DFT results

| Compound | Case | Theory | Remark | E_kin,⊥ of the Cu atom at 13.96 fs [eV] | E_kin,⊥ of the Cu atom at 28.53 fs [eV] | E_kin,⊥ of the Cu atom at 43.4 fs [eV] | E_kin,⊥ of the Cu atom at 60.38 fs [eV] | E_kin,⊥ of the Cu atom at 79.55 fs [eV] | E_kin,⊥ of the Cu atom at 103.18 fs [eV] |
|---|---|---|---|---|---|---|---|---|---|
| bare Cu(110) slab | recoil ejection of Cu from the surface, kick 50° from the outward normal at a random open azimuth to the Cu atom, which has 7 Cu-Cu bonds to the surface and is outermost, 0.72 nm² cell at 0 K, one trajectory after a recoil of 10.89 eV | r2SCAN molecular dynamics | may be off, as the trajectory didn't conserve energy well | 4.30 | 3.95 | 3.29 | 2.64 | 1.89 | 1.11 |